Simulation summary

B1 zinc monoxide, uniaxial [001] strain of -0.75% | r²SCAN | ρ$_{calc}$: 6.913 g cm⁻³ | mean NN distance: 2.123 Å | distance from oxygen to the closest atom in its first coordination shell: 2.123 Å | longest O bond length in the first coordination shell: 2.146 Å | mean strain normal to the load axis: 0.293 % [experiment: unstrained ZnO (rock salt, Fm-3m): density = 6.91 g/cm³]
Y$_2$Ag (I4/mcm) | r²SCAN | ρ$_{calc}$: 5.700 g cm⁻³ | mean NN distance: 3.133 Å | a: 7.296 Å | lattice constant c: 6.254 Å | mean Y-site bond distance (CN = 4): 3.136 Å
Mg$_2$AlNbO$_6$ (R3) | GGA-PBEsol | ρ$_{calc}$: 4.363 g cm⁻³ | mean NN distance: 1.925 Å | a: 5.074 Å | lattice constant c: 13.55 Å | mean Al-site bond distance (CN = 3): 1.868 Å
cadmium aluminum sulfide (I4/m) | HSE06 | ρ$_{calc}$: 2.970 g cm⁻³ | mean NN distance: 2.319 Å | a: 7.405 Å | lattice constant c: 6.009 Å | Al–neighbour distance averaged over the 4 closest atoms: 2.267 Å [experiment: CdAl2S4 (thiogallate, I-4): density = 3.06 g/cm³]
Zr$_3$CdC (Pm$\bar{3}$m) | r²SCAN | ρ$_{calc}$: 6.951 g cm⁻³ | mean NN distance: 2.471 Å | a: 4.565 Å | mean Cd-site bond distance (CN = 12): 3.228 Å
copper monoxide (P3m1) | r²SCAN | ρ$_{calc}$: 5.942 g cm⁻³ | mean NN distance: 1.921 Å | a: 3.131 Å | lattice constant c: 13.09 Å | mean Cu-site bond distance (CN = 4): 1.933 Å [experiment: CuO (C2/c): density = 6.4 g/cm³ (293 to 298 K)]
MgCu$_2$Ga$_2$S$_5$ (Cm) | HSE06 | ρ$_{calc}$: 3.807 g cm⁻³ | mean NN distance: 2.296 Å | a: 19.81 Å | b lattice parameter: 3.787 Å | lattice constant c: 5.453 Å | conventional unit cell angle β: 105.8 degrees
TiAgZnCd (P4mm) | r²SCAN | ρ$_{calc}$: 8.167 g cm⁻³ | mean NN distance: 2.780 Å | a: 2.914 Å | lattice constant c: 7.984 Å | mean Cd-site bond distance (CN = 12): 2.977 Å